Calculated properties

## Ba3Al2N4 (barium aluminum nitride) (space group No. 15)
r2SCAN shifted to the HSE06 gap results
long-wavelength index of refraction: 2.41
optical dielectric constant: 5.83
index of refraction n for 589 nm light: 2.61
Δn (long-wavelength limit): 0.115
Δn(589 nm): 0.171
absorption threshold for vertical transitions at α = 1 μm⁻¹: 2.50 eV

## Sr3CeNp2N6 (strontium cerium neptunium nitride) (space group No. 12)
r2SCAN shifted to the HSE06 gap results
long-wavelength index of refraction: 2.92
optical dielectric constant: 8.51
index of refraction n for 589 nm light: 2.48
Δn (long-wavelength limit): 0.349
Δn(589 nm): 0.128
absorption threshold for vertical transitions at α = 1 μm⁻¹: 1.20 eV

## ZrTiMoO6 (zirconium titanium molybdenum oxide) (space group No. 7)
r2SCAN+U shifted to the HSE06 gap results
long-wavelength index of refraction: 2.45
optical dielectric constant: 5.98
index of refraction n for 589 nm light: 2.40
Δn (long-wavelength limit): 0.138
Δn(589 nm): 0.285
absorption threshold for vertical transitions at α = 1 μm⁻¹: 1.75 eV

## K3YBi2Se6 (potassium yttrium bismuth selenide) (space group No. 12)
r2SCAN shifted to the HSE06 gap + SOC results
long-wavelength index of refraction: 2.82
optical dielectric constant: 7.93
index of refraction n for 589 nm light: 3.69
Δn (long-wavelength limit): 0.322
Δn(589 nm): 0.863
absorption threshold for vertical transitions at α = 1 μm⁻¹: 2.11 eV

## K3InCl6 (potassium indium chloride) (space group No. 14)
r2SCAN+rVV10 shifted to the HSE06 gap results
long-wavelength index of refraction: 1.67
optical dielectric constant: 2.79
index of refraction n for 589 nm light: 1.70
Δn (long-wavelength limit): 0.007
Δn(589 nm): 0.007
V-number: 41

## lead tetrafluoride (space group No. 139)
r2SCAN+rVV10 shifted to the HSE06 gap results
long-wavelength index of refraction: 1.67
optical dielectric constant: 2.78
index of refraction n for 589 nm light: 1.70
Δn (long-wavelength limit): 0.140
Δn(589 nm): 0.151
V-number: 30

## Ra2La2MgTi3O12 (space group R-3m)
r2SCAN shifted to the HSE06 gap results
long-wavelength index of refraction: 2.22
optical dielectric constant: 4.91
index of refraction n for 589 nm light: 2.29
Δn (long-wavelength limit): 0.029
Δn(589 nm): 0.031
V-number: 23

## KBaVO4 (space group Pnma)
r2SCAN shifted to the HSE06 gap results
long-wavelength index of refraction: 1.84
optical dielectric constant: 3.39
index of refraction n for 589 nm light: 1.88
Δn (long-wavelength limit): 0.005
Δn(589 nm): 0.004
V-number: 34